First-principles data

formula, symmetry, method, energy of formation [eV per atom]
BiTaSe4, P-1, r2SCAN+rVV10, -0.64
KSrGeNbO6, F-43m, r2SCAN, -2.61
CuNiRu2O6, R3, r2SCAN+U, -1.08
Co4Ni4Pd, I4/mmm, r2SCAN, 0.04
NaWN2, P6_3/mmc, r2SCAN, -0.51
Mo7C2, Pmn2_1, r2SCAN, -0.06
CuMgAuO2, Pmm2, r2SCAN, -1.45
ZnSnSiO5, C2/c, r2SCAN+rVV10, -2.25
Co6Ir, R-3m, r2SCAN, 0.06
Hf2TiO5, C2/m, r2SCAN+U, -3.47
Hg2XeF6, Cmce, r2SCAN, -1.22
K2TaNb3O11, P1, r2SCAN, -2.85
ZnGeC, P-3, r2SCAN, 0.07
Ti2Pt3Ag, Pma2, r2SCAN, -0.77
BaCrS2, P4/nmm, r2SCAN, -1.66
RuSi2O7, P1, r2SCAN+rVV10, -2.16